According to HSE06, a (1 1 0)-oriented surface of Pt₅PdCu₄ (space group P4/mmm) (5.8 Å thick film) (remark: doubtful: it includes the strain energy of another functional's geometry) has a surface energy of 1.8 J m⁻².
At the DD-r2SCANH level, KNa₂PO₃S (space group Cm) shows a computed largest gap near EF of 7.304 eV and a computed E_LUMO − E_HOMO of 7.304 eV.